{"formula": "bare Ru(0001)", "case": "reaction TiI4 → TiI3* + I* at a full inhibitor layer of butanethiol (bound by BuSH → C4H9S* + ½ H2; 5.7 per nm²), 1.57 nm² cell, gas at 10 Pa", "xc": "transition-state theory on rev-vdW-DF2//r²SCAN+rVV10", "remark": "not checked against measurements; from a constrained structure, not a true saddle; its electronic state is in doubt; the final products' energy is unknown; the inhibitors move aside, over an unknown barrier; the top may be a constrained point on the way into the layer; with estimated vibrations", "lg(r_net / s⁻¹) per site, competing pathways excluded, T = 250 °C": -36.8, "lg(r_net / s⁻¹) per site, competing pathways excluded, T = 400 °C": -28.8, "lg(r_net / s⁻¹) per site, competing pathways excluded, T = 550 °C": -23.7}
{"formula": "wurtzite CoO(0001) with 5.7 bridging OH per nm² (a model of cobalt's native oxide)", "case": "reaction Mo(PhEt)2 → Mo(PhEt)* + PhEt (Mo(PhEt)2 = bis(ethylbenzene)molybdenum), 1.40 nm² cell, gas at 10 Pa", "xc": "transition-state theory on rev-vdW-DF2//r²SCAN+rVV10", "remark": "this method missed its lab check on sticking probabilities; a lower path may exist; this method nearly closes the oxide's gap", "lg(r_net / s⁻¹) per site, competing pathways excluded, T = 150 °C": -0.9, "lg(r_net / s⁻¹) per site, competing pathways excluded, T = 250 °C": -1.0, "lg(r_net / s⁻¹) per site, competing pathways excluded, T = 350 °C": -1.0, "lg(r_net / s⁻¹) per site, competing pathways excluded, T = 450 °C": -1.0}